Compound, Case, Functional, Remark, Height of N relative to the top atomic plane of the clean surface [Å], Nearest N–Si separation [Å], Nearest N–Ti separation [Å], Bader effective charge of N [e]
subsurface interstitial N under the Si-terminated C49-TiSi2(021) surface, "axes a < c < b, 1.2 N atoms/nm², most stable site 2.37 to 4.73 Å deep", rev-vdW-DF2, the real surface would probably be partly covered by its own adatoms, -4.28, 1.85, 2.00, -2.17